PBEsol gives GaAl2AsSb2 (I-4m2) a speed of sound (shear waves, polycrystal) of 2.670 km s⁻¹ and a θ_D^el of 295.3 K.